DFT results

Task: estimate the r2SCAN+rVV10 + transition-state theory with a kT/h prefactor result for near-interface V_O for SiO2 on the polar c-plane faces of 4H-SiC (1.2 Å into the amorphous SiO2 from interface 2, the C face, (000-1), of 4H-SiC against SiO2, total charge 0, reaction: among the atoms of Si-Si + H2, a step that breaks H-H and forms Si-H and Si-H) (remark: one path at one site in one model; a more direct path may be much lower; not checked against measurements).
Answer: log10(k_forward [s⁻¹]), ZPE included, at 125 °C 1.6, log10(k_forward [s⁻¹]), ZPE included, at 400 °C 6.4, zero-point-corrected log10 of the reverse reaction rate in s⁻¹ at 125 °C -21.4 and zero-point-corrected log10 of the reverse reaction rate in s⁻¹ at 400 °C -7.1